Simulation summary

At the r²SCAN level, monoclinic Li₂Zn₃F₈ (C2/m) shows a V/N of 11.4 Å3/atom.

According to HSE06, Gd2SiO5 (C2/c) (temperature: 300) (remark: without scattering by spins) has a lattice thermal conductivity along the most conductive direction at 300 K from the Boltzmann transport equation with HSE06 of 3.24 W/m-K, an average lattice thermal conductivity without isotope scattering at 300 K from the Boltzmann transport equation using HSE06 of 3.11 W/m-K, an aa component of the lattice thermal conductivity tensor at 300 K (phonon Boltzmann equation, DFT-HSE06) of 3.05 W/m-K, a lattice thermal conductivity along the b axis at 300 K from the Boltzmann transport equation with HSE06 of 3.24 W/m-K and a HSE06 lattice thermal conductivity κ_lat in the c direction at 300 K from the phonon Boltzmann equation of 3.18 W/m-K. In the lab, Gd2SiO5 (monoclinic P, P21/c) shows a thermal conductivity of 3 W/(m K) (single crystal).

At the r²SCAN level, 1:2 ordered perovskite barium magnesium tantalate shows an E_f of -3.32 eV atom⁻¹.

At the r²SCAN level, Th2CN (R-3m) shows a minimum over directions of the r2SCAN phonon-limited resistivity ρ at 300 K of 22.78 micro-ohm cm.